{"formula": "W4HfSi3C8", "sg": "P3m1", "case": "+3% biaxial strain in (0001), no Poisson relaxation", "xc": "DFT-PBEsol", "computed band-gap energy [eV]": 0.00}
{"formula": "ordered Ga0.625Al0.375Se0.875S0.125", "sg": "P3m1", "case": "strained +4.5% in shear between [11-20] and [0001]", "xc": "HSE06+D3(BJ)", "computed band-gap energy [eV]": 1.71}
{"formula": "Ag2SnSe2Te", "sg": "Cmc21", "xc": "DFT-HSE06", "computed band-gap energy [eV]": 0.85}
{"formula": "NbTiLu2O7", "sg": "Cm", "xc": "DFT-PBEsol", "computed band-gap energy [eV]": 0.00}
{"formula": "Ni2PtPdTi4Si4", "sg": "Pm", "xc": "HSE03", "computed band-gap energy [eV]": 0.85}
{"formula": "stannite SnCdCu2Te4", "case": "uniaxial [110] strain of +3%, laterally clamped", "xc": "DFT-r2SCAN", "remark": "doubtful: the gap is so narrow that the bands may be crossed or inverted", "computed band-gap energy [eV]": 0.02}
{"formula": "Hf6CN2", "sg": "P-31m", "case": "-1.5% biaxial strain in (10-10), no Poisson relaxation", "xc": "DFT-r2SCAN", "computed band-gap energy [eV]": 0.00}
{"formula": "Ni2PdLu3", "sg": "P4/mmm", "case": "(100)-plane biaxial strain: +1%", "xc": "MS0", "computed band-gap energy [eV]": 0.00}